First-principles data

Calculations on the reaction AsH3(g) → AsH2* + H* (dissociative adsorption) at the two atoms of one dimer (bare Si and bare Si) on clean Si(001)-2×1 (2.36 nm² cell) with transition-state theory on RPBE//r2SCAN+rVV10 (remark: r2SCAN+rVV10 missed its lab check on barriers) yield a log10 of the rate in s⁻¹ per unoccupied site for gas-phase reactant at 1 Torr crossing the barrier at 400 °C of 1.3, a log10 of the rate in s⁻¹ per unoccupied site for gas-phase reactant at 1 Torr crossing the barrier at 600 °C of 1.6, a log10 of the rate in s⁻¹ per unoccupied site for gas-phase reactant at 1 Torr crossing the barrier at 800 °C of 1.8, a log10 of the rate in s⁻¹ per unoccupied site for gas-phase reactant at 1 Torr crossing the barrier at 1000 °C of 2.0, a log10(k/s⁻¹) from the adsorbed state at 400 °C of 9.2 and a log10(k/s⁻¹) from the adsorbed state at 600 °C of 10.0.
Calculations on the ligand transfer F* + BCl3 → Cl* + BFCl2, which hands Cl to a top Sn atom (originally bonded to 6 F) on SnF4(001) facet (1.65 nm² cell) with transition-state theory on r2SCAN+rVV10 (remark: this method missed its lab check on barriers) yield a base-10 logarithm of the forward rate per unoccupied site in s⁻¹, from the gas at 1 Torr, 150 °C of -2.3, a base-10 logarithm of the forward rate per unoccupied site in s⁻¹, from the gas at 1 Torr, 250 °C of -1.7, a base-10 logarithm of the forward rate per unoccupied site in s⁻¹, from the gas at 1 Torr, 350 °C of -1.3, a log10(k/s⁻¹) from the adsorbed state at 150 °C of 5.6, a log10(k/s⁻¹) from the adsorbed state at 250 °C of 6.7 and a log10(k/s⁻¹) from the adsorbed state at 350 °C of 7.4.
Calculations on the reaction H2(g) + Cl* → H* + HCl(g) (exchange with a surface group; the two bonds swap partners) at a surface Si atom on otherwise H-covered 4H-SiC(0001) (a neighbouring Si bears H, 0.98 nm² cell) with transition-state theory on ωB97M-V//r2SCAN+rVV10 with a CCSD(T) cluster correction (remark: not checked against measurements) yield a log10 of the rate in s⁻¹ per unoccupied site for gas-phase reactant at 1 Torr crossing the barrier at 1100 °C of -6.4, a log10 of the rate in s⁻¹ per unoccupied site for gas-phase reactant at 1 Torr crossing the barrier at 1350 °C of -4.7 and a log10 of the rate in s⁻¹ per unoccupied site for gas-phase reactant at 1 Torr crossing the barrier at 1600 °C of -3.5.
With transition-state theory on HSE06-D3(BJ)//r2SCAN+rVV10 with a ωB97M-V cluster correction, we obtain for the etch step (*N)2(*NH)Si(NH2) + FNO(g) → (*N)2(*NH)SiF + NH2(NO)(g) (FNO replacing NH2) on β-Si3N4(0001) with surface densities of 6.0 NH2/nm² and 6.0 NH/nm² (1.50 nm² cell) (remark: r2SCAN+rVV10 missed its lab check on barriers; a lower path may exist) a base-10 logarithm of the forward rate per unoccupied site in s⁻¹, from the gas at 1 Torr, 25 °C of -9.7, a base-10 logarithm of the forward rate per unoccupied site in s⁻¹, from the gas at 1 Torr, 250 °C of -5.4 and a base-10 logarithm of the forward rate per unoccupied site in s⁻¹, from the gas at 1 Torr, 600 °C of -2.9.
With transition-state theory on rev-vdW-DF2//r2SCAN+rVV10, we obtain for the etch step (*NH)(*O)2SiF + HCl(g) → (*O)2SiClF···*NH2 (HCl adding across the Si-N back bond; NH in place of one of the site's O neighbours) on α-cristobalite SiO2(101) with 4.9 ≡Si-OH per nm² (one OH per surface Si bearing it) (1.63 nm² cell) (remark: r2SCAN+rVV10 missed its lab check on barriers) a base-10 logarithm of the forward rate per unoccupied site in s⁻¹, from the gas at 1 Torr, 25 °C of -6.6, a base-10 logarithm of the forward rate per unoccupied site in s⁻¹, from the gas at 1 Torr, 250 °C of -2.8, a base-10 logarithm of the forward rate per unoccupied site in s⁻¹, from the gas at 1 Torr, 600 °C of -0.8, a log10(k/s⁻¹) from the adsorbed state at 25 °C of -1.6, a log10(k/s⁻¹) from the adsorbed state at 250 °C of 4.1 and a log10(k/s⁻¹) from the adsorbed state at 600 °C of 7.1.
With transition-state theory on rev-vdW-DF2//r2SCAN+rVV10, we obtain for the ligand transfer Cl* + Al(CH3)3 → CH3* + AlCl(CH3)2, which hands CH3 to a top Cu atom (originally bonded to 4 Cl) on CuCl2(001) facet (1.67 nm² cell) (remark: r2SCAN+rVV10 missed its lab check on barriers; a higher saddle may lie on the way; a lower magnetic state may exist; a lower path may exist; a spin crossing wasn't calculated; its electronic state is in doubt) a base-10 logarithm of the forward rate per unoccupied site in s⁻¹, from the gas at 1 Torr, 150 °C of -0.8, a base-10 logarithm of the forward rate per unoccupied site in s⁻¹, from the gas at 1 Torr, 250 °C of -0.5, a base-10 logarithm of the forward rate per unoccupied site in s⁻¹, from the gas at 1 Torr, 350 °C of -0.3, a log10(k/s⁻¹) from the adsorbed state at 150 °C of 5.0, a log10(k/s⁻¹) from the adsorbed state at 250 °C of 6.4 and a log10(k/s⁻¹) from the adsorbed state at 350 °C of 7.3.
Calculations on the reaction SiH2Cl2(g) → SiH2Cl* + Cl* (dissociative adsorption) at the two atoms of one dimer (bare Ge and bare Ge) on H-terminated Si0.5Ge0.5(001)-(2×1) apart from the reaction site, pseudomorphically strained to Si (−2.0%) (2.36 nm² cell) with transition-state theory on rev-vdW-DF2//r2SCAN+rVV10 (remark: r2SCAN+rVV10 missed its lab check on barriers; one random arrangement of the alloy) yield a log10 of the rate in s⁻¹ per unoccupied site for gas-phase reactant at 1 Torr crossing the barrier at 400 °C of -0.1, a log10 of the rate in s⁻¹ per unoccupied site for gas-phase reactant at 1 Torr crossing the barrier at 600 °C of 0.3, a log10 of the rate in s⁻¹ per unoccupied site for gas-phase reactant at 1 Torr crossing the barrier at 800 °C of 0.6, a log10 of the rate in s⁻¹ per unoccupied site for gas-phase reactant at 1 Torr crossing the barrier at 1000 °C of 0.8, a log10(k/s⁻¹) from the adsorbed state at 400 °C of 8.0 and a log10(k/s⁻¹) from the adsorbed state at 600 °C of 8.8.
With transition-state theory on HSE06-D3(BJ)//r2SCAN+rVV10 with a CCSD(T) cluster correction, we obtain for the etch step (*Ge)(*GeH)2GeH + HBr(g) → (*Ge)(*GeH)2GeBr + H2(g) (HBr replacing H) on hydrogen-terminated germanium (110) with one Ge-H bond per top-layer atom (1.36 nm² cell) (remark: r2SCAN+rVV10 missed its lab check on barriers) a log10 of the forward rate per vacant site (s⁻¹) from the gas at a reactant partial pressure of 1 Torr and 25 °C of -18.9, a log10 of the forward rate per vacant site (s⁻¹) from the gas at a reactant partial pressure of 1 Torr and 250 °C of -9.3, a log10 of the forward rate per vacant site (s⁻¹) from the gas at a reactant partial pressure of 1 Torr and 600 °C of -4.1, a log10(k/s⁻¹) for barrier crossing from the adsorbed state at 25 °C of -11.8 and a log10(k/s⁻¹) for barrier crossing from the adsorbed state at 250 °C of -1.3.